Computed values

monoclinic CdSnZn2Te4 (cadmium tin zinc telluride) (space group C2/m, #12) by PET-OMat-S (machine-learned potential) -> shear modulus (Hill average) 20.64 GPa, Young's modulus (Hill average) 53.98 GPa, Poisson's ratio (Hill average) 0.307, longitudinal speed of sound in a polycrystal 3.336 km/s, transverse speed of sound in a polycrystal 1.759 km/s, elastic Debye temperature 194.8 K
hexagonal ScRhSi (scandium rhodium silicide) (space group P-62m, #189) by SevenNet-l3i5 (machine-learned potential) -> shear modulus (Hill average) 42.96 GPa, Young's modulus (Hill average) 118.0 GPa, elastic constant C11 218.7 GPa, elastic constant C12 124.1 GPa, elastic constant C13 136.9 GPa, elastic constant C33 170.5 GPa
monoclinic Cs2ThCl4Br2 (space group C2/m, #12) by SevenNet-0+D3(BJ) (machine-learned potential) -> shear modulus (Hill average) 4.20 GPa, Young's modulus (Hill average) 11.38 GPa, Poisson's ratio (Hill average) 0.355, longitudinal speed of sound in a polycrystal 2.108 km/s, transverse speed of sound in a polycrystal 1.000 km/s, elastic Debye temperature 102.3 K
rhombohedral KCuAgBiCl6 (space group R3, #146) by PET-OMAD-S (machine-learned potential) -> shear modulus (Hill average) 2.96 GPa, Young's modulus (Hill average) 8.09 GPa, highest zone-centre vibration of the computed cell 265.3 cm⁻¹, Poisson's ratio (Hill average) 0.368, longitudinal speed of sound in a polycrystal 1.953 km/s, transverse speed of sound in a polycrystal 0.894 km/s
cubic Cr-Au compound CrAu3 (space group Pm-3m, #221) by SevenNet-l3i5 (machine-learned potential) -> shear modulus (Hill average) 17.46 GPa, Young's modulus (Hill average) 50.08 GPa, elastic constant C11 141.6 GPa, elastic constant C12 118.1 GPa, elastic constant C44 22.74 GPa, Poisson's ratio (Hill average) 0.434
rhombohedral InGa2BSb4 (space group R3m, #160) by MACE-MPA-0 (machine-learned potential) -> shear modulus (Hill average) 21.04 GPa, Young's modulus (Hill average) 55.38 GPa, elastic constant C11 77.62 GPa, elastic constant C12 31.98 GPa, elastic constant C13 33.31 GPa, elastic constant C33 102.3 GPa
MgTiCuZn (space group F-43m) by SevenNet-l3i5 (machine-learned potential) -> shear modulus (Hill average) 38.53 GPa, Young's modulus (Hill average) 101.1 GPa, elastic constant C11 122.4 GPa, elastic constant C12 72.94 GPa, elastic constant C44 51.86 GPa, Poisson's ratio (Hill average) 0.312
triclinic Na2CdSnSeS3 (space group P1, #1) by MACE-MPA-0 (machine-learned potential) -> shear modulus (Hill average) 8.46 GPa, Young's modulus (Hill average) 23.06 GPa, highest zone-centre vibration of the computed cell 317.7 cm⁻¹, energy of mixing from Na2CdSnS4 and Na2CdSnSe4 in the I-4 structure -0.232 meV/atom, Poisson's ratio (Hill average) 0.362, longitudinal speed of sound in a polycrystal 3.455 km/s
monoclinic ordered LaLuP0.5Sb0.5Bi (space group P2/m, #10) by PET-OMAD-S (machine-learned potential) -> shear modulus (Hill average) 15.25 GPa, Young's modulus (Hill average) 41.64 GPa, highest zone-centre vibration of the computed cell 208.5 cm⁻¹, Poisson's ratio (Hill average) 0.365, longitudinal speed of sound in a polycrystal 2.950 km/s, transverse speed of sound in a polycrystal 1.359 km/s
monoclinic Cu-Ag-Au compound Cu10AgAu (space group C2/m, #12) by EAM (force field) -> shear modulus (Hill average) 20.66 GPa, Young's modulus (Hill average) 58.21 GPa, highest zone-centre vibration of the computed cell 244.9 cm⁻¹, energy of mixing from Cu5Au and Cu5Ag in the Cmmm structure -1.746 meV/atom, Poisson's ratio (Hill average) 0.409, longitudinal speed of sound in a polycrystal 3.642 km/s
tetragonal Pd-Ga-In compound PdGaIn4 (space group P4/mmm, #123) by PET-OMat-S (machine-learned potential) -> shear modulus (Hill average) 22.86 GPa, Young's modulus (Hill average) 59.91 GPa, elastic constant C11 82.34 GPa, elastic constant C12 38.79 GPa, elastic constant C13 39.17 GPa, elastic constant C33 75.20 GPa
orthorhombic Mg-In-Sc-Cu compound Mg2InSc3Cu6 (space group Immm, #71) by PET-OMat-S (machine-learned potential) -> shear modulus (Hill average) 37.36 GPa, Young's modulus (Hill average) 97.49 GPa, highest zone-centre vibration of the computed cell 275.1 cm⁻¹, energy of mixing from MgScCu2 and InScCu2 in the Fm-3m structure -2.342 meV/atom, Poisson's ratio (Hill average) 0.304, longitudinal speed of sound in a polycrystal 4.808 km/s
tetragonal Cd3Mn2SeTe4 (space group I-4m2, #119) by DFT (PBEsol) (remark: not the ground state) -> shear modulus (Hill average) 12.97 GPa, Young's modulus (Hill average) 35.45 GPa, elastic constant C11 67.95 GPa, elastic constant C12 31.16 GPa, elastic constant C13 38.85 GPa, elastic constant C33 49.33 GPa
In2Ga2N3Sb (space group Amm2) by DFT (PBEsol) -> shear modulus (Hill average) 28.31 GPa, Young's modulus (Hill average) 75.58 GPa, Poisson's ratio (Hill average) 0.335, longitudinal speed of sound in a polycrystal 4.210 km/s, transverse speed of sound in a polycrystal 2.099 km/s, elastic Debye temperature 271.6 K
Sc6PdAuIn4 (space group I4/mmm) by PET-MAD-S 1.6 (machine-learned potential) -> shear modulus (Hill average) 32.83 GPa, Young's modulus (Hill average) 84.75 GPa, elastic constant C11 111.2 GPa, elastic constant C12 28.98 GPa, elastic constant C13 59.14 GPa, elastic constant C33 92.61 GPa
In7P2As2Sb3 (space group I-4m2) by DFT (PBEsol) -> shear modulus (Hill average) 24.06 GPa, Young's modulus (Hill average) 62.50 GPa, elastic constant C11 89.17 GPa, elastic constant C12 25.89 GPa, elastic constant C13 40.89 GPa, elastic constant C33 72.10 GPa
Sr2AgCuO4 (space group C2/m) by MACE-MPA-0 (machine-learned potential) (remark: doubtful: the cell is unstable against strain in DFT) -> shear modulus (Hill average) 30.31 GPa, Young's modulus (Hill average) 80.95 GPa, Poisson's ratio (Hill average) 0.335, longitudinal speed of sound in a polycrystal 4.690 km/s, transverse speed of sound in a polycrystal 2.335 km/s, elastic Debye temperature 314.0 K
tetragonal Ta-Pd compound Ta2Pd (space group I4/mcm, #140) by EAM (force field) -> shear modulus (Hill average) 60.24 GPa, Young's modulus (Hill average) 165.8 GPa, energy relative to the P4/nmm structure 223.8 meV/atom, Poisson's ratio (Hill average) 0.377, longitudinal speed of sound in a polycrystal 4.593 km/s, transverse speed of sound in a polycrystal 2.044 km/s
CsRbK2I4 (space group P2/m) by PET-OMat-S+D3(BJ) (machine-learned potential) -> shear modulus (Hill average) 5.42 GPa, Young's modulus (Hill average) 14.07 GPa, Poisson's ratio (Hill average) 0.297, longitudinal speed of sound in a polycrystal 2.320 km/s, transverse speed of sound in a polycrystal 1.247 km/s, elastic Debye temperature 114.2 K
tetragonal Y2VPO8 (space group I-4m2, #119) by DFT (PBEsol) -> shear modulus (Hill average) 54.67 GPa, Young's modulus (Hill average) 145.1 GPa, elastic constant C11 249.7 GPa, elastic constant C12 41.23 GPa, elastic constant C13 91.13 GPa
TaIrSi (space group F-43m) by PET-MAD-S 1.6 (machine-learned potential) -> shear modulus (Hill average) 90.98 GPa, Young's modulus (Hill average) 238.2 GPa, elastic constant C11 297.1 GPa, elastic constant C12 163.8 GPa, elastic constant C44 112.1 GPa, Poisson's ratio (Hill average) 0.309
orthorhombic Sc2Ni2Si (scandium nickel silicide) (space group Immm, #71) by SevenNet-l3i5 (machine-learned potential) -> shear modulus (Hill average) 42.32 GPa, Young's modulus (Hill average) 115.2 GPa, Poisson's ratio (Hill average) 0.361, longitudinal speed of sound in a polycrystal 6.216 km/s, transverse speed of sound in a polycrystal 2.897 km/s, elastic Debye temperature 389.5 K
tetragonal HgInAlTe4 (mercury indium aluminum telluride) (space group I-4, #82) by PET-MAD-S 1.6 (machine-learned potential) -> shear modulus (Hill average) 14.72 GPa, Young's modulus (Hill average) 37.34 GPa, elastic constant C11 39.19 GPa, elastic constant C12 15.99 GPa, elastic constant C13 23.29 GPa, elastic constant C33 39.36 GPa
orthorhombic Au-Ag-Cu compound AuAgCu (space group Imm2, #44) by SevenNet-l3i5 (machine-learned potential) (remark: doubtful: it relaxed to a cell whose proportions differ from the given one's by over 8%) -> shear modulus (Hill average) 24.42 GPa, Young's modulus (Hill average) 68.59 GPa, Poisson's ratio (Hill average) 0.404, longitudinal speed of sound in a polycrystal 3.459 km/s, transverse speed of sound in a polycrystal 1.387 km/s, elastic Debye temperature 185.4 K